First-principles data

crystal, space group, method, bulk modulus [GPa]
orthorhombic Hf3TaCN3, "Pmmm, #47", PBEsol, 292
tetragonal Ir3Ge, "I4/mcm, #140", HSE06, 323
tetragonal ScZrCdZn, "P4mm, #99", MACE-MPA-0 (machine-learned potential), 73
CsSrAs, P4/nmm, BEEF-vdW, 16
tetragonal AuCuZnAl, "P4mm, #99", PBEsol, 134
SnCN2, P63/mmc, PBEsol, 62
HfNbTi2C4, Cmmm, PET-MAD-S 1.6 (machine-learned potential), 249
BaZn3Al4, P4/mmm, PBEsol, 64
tetragonal AgCuIn, "I4mm, #107", PET-MAD-S 1.6 (machine-learned potential), 90
tetragonal Au3Zn, "P4/mmm, #123", HSE06, 135
trigonal Mg2B, "P-3m1, #164", r2SCAN, 68
Ru6GeSi2, P-62m, PBEsol, 264
CaRhZn, Imma, PET-OMAD-S (machine-learned potential), 93
trigonal ScAgS2, "P3m1, #156", HSE06, 71
monoclinic Au2P2Se3O, "Cm, #8", rVV10, 35
monoclinic Zn2CdAl3Bi3Te3, "Cm, #8", PET-MAD-S 1.6+D3(BJ) (machine-learned potential), 44
orthorhombic InTiZnGa, "Pmmm, #47", PBEsol, 105
MgPt2Zn3, P6/mmm, HSE06, 121
monoclinic TlScCl2F4, "C2/m, #12", PBEsol, 18
rhombohedral NaIrS2, "R-3m, #166", PBEsol, 75
rhombohedral BaAu2Sn, "R-3m, #166", SevenNet-0 (machine-learned potential), 53
rhombohedral BaGeF6, "R-3, #148", PET-MAD-S 1.6 (machine-learned potential), 21
MgTi2Sn, P4/mmm, r2SCAN, 97
tetragonal BaFe2P2, "I4/mmm, #139", PET-OMAD-S (machine-learned potential), 78